Mn5PtSn2 (space group P4/mmm) by r2SCAN -> cell volume per atom 17 Å^3/atom